Computed values

compound	space group	theory	formation enthalpy [eV atom⁻¹]
Sr₂Pb₃	No. 127	DFT-r2SCAN	-0.60
Li₃ReO₅	No. 2	DFT-PBE	-1.90
cubic Rb₃Bi	-	r2SCAN+rVV10	-0.48
CsV₂Se₂F	No. 123	DFT-r2SCAN	-1.66
Au2I3Br	P-1	optB86b-vdW	0.00
CsHg₄Cl₅	No. 71	r2SCAN+rVV10	-1.00
hexagonal close-packed Ru	-	DFT-r2SCAN	0.00
CuIrO₂	No. 166	DFT-r2SCAN	-0.56
Mn₃Fe₃SiAs₂	No. 189	DFT-r2SCAN	-0.29
He₂CoFeF₆	No. 10	r2SCAN+U	-1.88
BaLa2F8	C2/m	DFT-HSE06	-4.25
CsIn₅Te₈	No. 119	DFT-r2SCAN	-0.59
NbPS	No. 71	DFT-r2SCAN	-0.96
ThNbSCl₇	No. 2	r2SCAN+rVV10	-1.97
KTlMnCl₆	No. 82	r2SCAN+U	-1.38
Li₃Ti₃As₄	No. 164	DFT-r2SCAN	-0.85